Ba2SrAs2O8 [R-3m] | r2SCAN (remark: doubtful: two programs disagree under PBEsol) | mean distance between the arsenic site and the 4 closest atoms 1.693 Å
In3Al3P5As [Cm] | HSE06 | mean distance between the arsenic site and the 4 closest atoms 2.497 Å
InAsO4 [Cmcm, #63] | r2SCAN (remark: doubtful: two programs disagree under PBEsol) | mean distance between the arsenic site and the 4 closest atoms 1.691 Å
ordered InAs0.25P0.75 [Cm, #8] | r2SCAN | mean distance between the arsenic site and the 4 closest atoms 2.618 Å
AsNO [P-4, #81], using the PNO cell parameters | r2SCAN | mean distance between the arsenic site and the 4 closest atoms 1.745 Å
AuAsO4 [C2/c] | r2SCAN (remark: doubtful: two programs disagree under PBEsol) | mean distance between the arsenic site and the 4 closest atoms 1.702 Å
Sn3AsO4F3 [R3, #146] | r2SCAN (remark: doubtful: two programs disagree under PBEsol) | mean distance between the arsenic site and the 4 closest atoms 1.691 Å
TaAsO [P21/c, #14] | r2SCAN | mean distance between the arsenic site and the 4 closest atoms 2.691 Å
Ga2AlN2As [Cm] | PBEsol | mean distance between the arsenic site and the 4 closest atoms 2.382 Å
tetrarooseveltite (BiAsO4) | HSE06 (remark: doubtful: two programs disagree under PBEsol) | mean distance between the arsenic site and the 4 closest atoms 1.696 Å
thortveitite-type Ca2As2O7 [C2/m, #12] | r2SCAN | mean distance between the arsenic site and the 4 closest atoms 1.688 Å
Zn2As2O7 [C2/c, #15] | r2SCAN (remark: doubtful: two programs disagree under PBEsol) | mean distance between the arsenic site and the 4 closest atoms 1.691 Å